[DFT-PBE] rutile titanium dioxide [P42/mnm, No. 136] (remark: doubtful): electron effective mass m* = 0.87 m_0; vs measured: TiO2 (anatase, I41/amd): electron mass 1 m_e (single crystal)
[DFT-PBEsol] rhombohedral Ge5Si3 [R3m, No. 160], uniaxial strain ∥ [0001]: +2.25%: electron effective mass m* = 0.17 m_0
[DFT-PBEsol] orthorhombic GaIn4P5 [Imm2, No. 44]: electron effective mass m* = 0.06 m_0
[DFT-PBEsol] Ga4AlP5 [I-4] (remark: doubtful): electron effective mass m* = 0.36 m_0
[DFT-PBEsol] Cd2TiSnO6 [R3], +1% biaxial strain in the (0001) plane: electron effective mass m* = 0.32 m_0
[DFT-PBE] cubic SnSi3C4 [P-43m, No. 215], uniaxial strain ∥ [111]: +0.8%: electron effective mass m* = 0.55 m_0
[DFT-r2SCAN] rhombohedral cadmium metastannate [R32, No. 155], ε_biax = +3% in the (0001) plane, all other strains zero: electron effective mass m* = 0.17 m_0
[DFT-PBE] Mo2SeS3, sheet, +0.8% biaxial strain in its plane: electron effective mass m* = 0.45 m_0
[WC] trigonal InSc2Y3N6 [P3m1, No. 156]: electron effective mass m* = 0.30 m_0
[DFT-r2SCAN] Hf2ZrTiO8 [Cm], -3% biaxial strain in the (010) plane: electron effective mass m* = 0.98 m_0
[DFT-PBEsol] trigonal Al5GaAs6 [P3m1, No. 156]: electron effective mass m* = 0.09 m_0
[DFT-PBEsol] orthorhombic HfSnSi2O8 [Cmmm, No. 65]: electron effective mass m* = 0.36 m_0
[DFT-PBEsol] HfZr3O8 [Pmm2], +6.75% shear strain between [100] and [010]: electron effective mass m* = 0.75 m_0
[DFT (LDA)] glaserite-type NaK3Se2O8 [P-3m1, No. 164], uniaxial strain ∥ [1-100]: -1.5%: electron effective mass m* = 0.54 m_0
[DFT-PBEsol] tetragonal KLuTe2 [I4/mcm, No. 140], at the lattice parameters of LuTlTe2: electron effective mass m* = 1.05 m_0
[DFT-PBE] rhombohedral Mg2GeSiO6 [R3, No. 146]: electron effective mass m* = 0.39 m_0
[DFT-PBE] rhombohedral ZnK4SbAs [R3m, No. 160]: electron effective mass m* = 0.23 m_0
[GLLB-SC] trigonal Cd4Mg2Se3Te3 [P3m1, No. 156]: electron effective mass m* = 0.14 m_0
[GFN1-xTB (tight binding)] 14H-SiC [P3m1], -1.5% biaxial strain in the (10-10) plane: electron effective mass m* = 0.64 m_0; vs measured: unstrained SiC (α, wurtzite, P63mc): electron mass 0.6 m_e
[DFT (LDA)] Rb6TlAlO6 [Cm]: electron effective mass m* = 0.48 m_0
[PBE+D3] monoclinic GeSi2N4 [P21/m, No. 11] (remark: doubtful): electron effective mass m* = 0.51 m_0
[DFT-PBE] tetragonal Hf2YCsO6 [P4/mmm, No. 123]: electron effective mass m* = 0.52 m_0
[DFT (LDA)] GeC3O8 [C2]: electron effective mass m* = 0.90 m_0
[r²SCAN+rVV10] orthorhombic Ti2HfBaO7 [Imma, No. 74], under 16 GPa pressure (remark: doubtful: the result may have an error that comes from the set-up or the analysis): electron effective mass m* = 0.89 m_0
[DFT-r2SCAN] barium monoferrite (BaFe2S4) [I4/m], +2.4% biaxial strain in the (001) plane (remark: doubtful): electron effective mass m* = 2.93 m_0
[PBE+D3(BJ)] gray selenium (Se): electron effective mass m* = 0.10 m_0
[vdW-DF-cx] trigonal In2CaSi2O8 [P-3c1, No. 165]: electron effective mass m* = 0.46 m_0
[optB88-vdW] ZrSSe, sheet, +2% biaxial strain in its plane: electron effective mass m* = 0.52 m_0
[DFT-r2SCAN] β-silicon nitride, uniaxial strain ∥ [1-100]: +2.4% (remark: doubtful): electron effective mass m* = 0.47 m_0; vs measured: Si3N4 (amorphous): electron mass 0.5 m_e (film, approximate value)
[AM05] rhombohedral ZrHfSn2O6 [R3m, No. 160]: electron effective mass m* = 0.41 m_0
[TASK] WSTe [R3m]: electron effective mass m* = 0.45 m_0
[DFT-PBE] orthorhombic Cd3Pb2S4Se [Imm2, No. 44], at the lattice parameters of Pb2Zn3S4Se: electron effective mass m* = 1.32 m_0